monoclinic GaInNSb (#6) / HISS (remark: doubtful) / DOS within ~0.2 eV of EF 0.219 states/eV per atom
hexagonal barium palladium antimonide (BaPdSb) (#187), fixed BaPdAs cell / r2SCAN meta-GGA / DOS within ~0.2 eV of EF 0.518 states/eV per atom / mean magnitude of the group velocity on the Fermi surface 5.393 10⁵ m/s / free-carrier plasma energy averaged over all directions 4.531 eV / basal-plane Drude plasma energy ħω_p 5.450 eV / Drude ħω_p (c-axis component) 1.474 eV / product of resistivity and electron mean free path, averaged over directions 17.91 10⁻¹⁶ Ω m²
orthorhombic intermetallic Mo₂PtNi (#47) / DFT (PBEsol) / DOS within ~0.2 eV of EF 0.861 states/eV per atom / mean magnitude of the group velocity on the Fermi surface 3.521 10⁵ m/s / Hill-averaged shear modulus GH 117.5 GPa / modulus of elasticity (Hill average) 309.2 GPa / free-carrier plasma energy averaged over all directions 5.581 eV / product of resistivity and electron mean free path, averaged over directions 8.412 10⁻¹⁶ Ω m²
cubic intermetallic Mn₃Rh (#221) / LDA+SOC / DOS within ~0.2 eV of EF 1.514 states/eV per atom
cubic intermetallic MnCo₂Al (#225), (001)-plane biaxial strain: +1.6%, cell clamped out of plane / r2SCAN meta-GGA / DOS within ~0.2 eV of EF 0.655 states/eV per atom / mean magnitude of the group velocity on the Fermi surface 1.885 10⁵ m/s / spin polarization near the Fermi level 13.88 % / maximum local spin moment 2.992 Bohr magnetons / strain energy per atom 7.586 meV/atom / average in-plane stress (tensile positive) 6.309 GPa
RuCu3Ni2 (P3m1) / HSE06 hybrid DFT / DOS within ~0.2 eV of EF 0.330 states/eV per atom / spin polarization near the Fermi level -18.59 % / maximum local spin moment 1.132 Bohr magnetons
monoclinic intermetallic La₂CoRh₂Ni (#12), under uniaxial strain of +0.8% in the [010] direction / DFT (PBEsol) / DOS within ~0.2 eV of EF 0.782 states/eV per atom / strain energy per atom 0.436 meV/atom / uniaxial stress (tension positive) 0.980 GPa
CdCu4O5 (I-4m2) / mTASK / DOS within ~0.2 eV of EF 0.927 states/eV per atom
hexagonal GaSH (#187) / rSCAN / DOS within ~0.2 eV of EF 0.280 states/eV per atom / mean magnitude of the group velocity on the Fermi surface 7.160 10⁵ m/s
B2 AlRh (#221), (111)-plane biaxial strain: +2%, cell clamped out of plane / r2SCAN meta-GGA / DOS within ~0.2 eV of EF 0.293 states/eV per atom / mean magnitude of the group velocity on the Fermi surface 5.459 10⁵ m/s / strain energy per atom 15.77 meV/atom / average in-plane stress (tensile positive) 9.076 GPa
In2SiS (R-3m) / r2SCAN meta-GGA / DOS within ~0.2 eV of EF 0.385 states/eV per atom / mean magnitude of the group velocity on the Fermi surface 8.152 10⁵ m/s
tetragonal intermetallic BaGa₄Zn₃ (#123) / HSE06 hybrid DFT / DOS within ~0.2 eV of EF 0.407 states/eV per atom
monoclinic intermetallic Hg₂Al (#11) / N12 / DOS within ~0.2 eV of EF 0.361 states/eV per atom
tetragonal intermetallic Mg₂YAg₃ (#123), fixed Mg₂YPd₃ cell / optB88-vdW / DOS within ~0.2 eV of EF 0.565 states/eV per atom
orthorhombic intermetallic ScNiCu (#74) / DFT (PBEsol) / DOS within ~0.2 eV of EF 0.590 states/eV per atom / Hill-averaged shear modulus GH 64.93 GPa / modulus of elasticity (Hill average) 168.8 GPa / free-carrier plasma energy averaged over all directions 3.914 eV / product of resistivity and electron mean free path, averaged over directions 12.76 10⁻¹⁶ Ω m² / polycrystalline Poisson's ratio ν (Hill average) 0.300
orthorhombic hafnium zirconium titanium nitride (HfZr₂TiN₄) (#47) / r2SCAN meta-GGA / DOS within ~0.2 eV of EF 0.346 states/eV per atom